Simulation summary

Task: estimate the transition-state theory on r²SCAN+rVV10 result for trichloro(cyclopentadienyl)hafnium adsorbed on a full inhibitor layer of butanethiol (bound by BuSH → C4H9S* + ½ H2; 6.1 per nm²), less one molecule per cell, on W(110) (clean surface) (cell footprint 1.48 nm², gas pressure set to 10 Pa) (remark: not checked against measurements; the reference layer relaxed to a lower form; with estimated vibrations).
Answer: log10 of the equilibrium fractional coverage by the intact molecule, ignoring reactions (250 °C) -9.5

Q: What does transition-state theory on r²SCAN+rVV10 give for the reaction Hf(MeCp)2Me2 → C14H19Hf* + H* (by C-H scission; Hf(MeCp)2Me2 = dimethylbis(methylcyclopentadienyl)hafnium) at a full inhibitor layer of butanethiol (bound by BuSH → C4H9S* + ½ H2; 5.7 per nm²), less one molecule per cell, on Ru(0001) (clean surface) (cell footprint 1.57 nm², gas pressure set to 10 Pa) (remark: not checked against measurements; assumes that the H is carried off; with estimated vibrations)?
A: The log10 of the net rate per site in s⁻¹, ignoring competing reactions (150 °C) is -15.2, the log10 of the net rate per site in s⁻¹, ignoring competing reactions (250 °C) is -12.9 and the log10 of the net rate per site in s⁻¹, ignoring competing reactions (350 °C) is -11.3.

Task: estimate the r²SCAN+rVV10 result for the reaction MoO2Cl2 → MoO2Cl* + Cl* at a full inhibitor layer of (dimethylamino)trimethylsilane (bound by SiMe3(NMe2) + F* → C2H6N* + SiC3H9F; 2.5 per nm²), less one molecule per cell, on amorphous HfO<sub>2</sub> with 6.7 × 10¹⁴ F atoms/cm² (1.19 nm² supercell) (remark: not checked against measurements; one patch of a glass that a learned potential made; the slab has a lower form).
Answer: transition-state energy (relative to the separated reactants) -0.63 eV, activation barrier (from the adsorbed state) 0.79 eV, shift of the transition-state energy by the inhibitor (inhibited less uninhibited surface, each at its best site) 0.30 eV and reaction energy (from the separated reactants to the adsorbed products) -1.16 eV

Task: estimate the HSE06-D3(BJ)//r²SCAN+rVV10 result for the reaction Mo(CO)6 → Mo(CO)5* + CO at a full inhibitor layer of octylphosphonic acid (bound by OctPO3H2 + OH* → PC8H18O3* + H2O; 4.1 per nm²) on amorphous SiO2 with 4.1 OH per nm² (1.45 nm² cell) (remark: not checked against measurements; from a constrained structure, not a true saddle; one patch of a glass that a learned potential made; the slab has a lower form).
Answer: transition-state energy (relative to the separated reactants) 5.91 eV, activation barrier (from the adsorbed state) 6.43 eV and shift of the transition-state energy by the inhibitor (inhibited less uninhibited surface, each at its best site) 5.66 eV

Q: What does optB88-vdW//r²SCAN+rVV10 give for the reaction [C6H13S]* + Mo(CO)6 → [C6H13S]Mo(CO)5* + CO at a full inhibitor layer of hexanethiol (bound by HexSH → C6H13S* + ½ H2; 5.6 per nm²) on clean TiN(100) surface (1.78 nm² supercell) (remark: not checked against measurements; from a constrained structure, not a true saddle)?
A: The transition-state energy (relative to the separated reactants) is 5.61 eV.